Calculated properties

- α-Al2O3 (R-3c), La on Al's site next to Si on Al's site, charge 0, spin 1/2, about C1 symmetry: PBEsol on HSE06 geometries (remark: this charge is never the stable one) total spin-up minus spin-down population of the Al atoms 0.04 electrons, total spin-up minus spin-down population of the La atoms 0.05 electrons, total spin-up minus spin-down population of the O atoms 0.45 electrons, total spin-up minus spin-down population of the Si atoms 0.46 electrons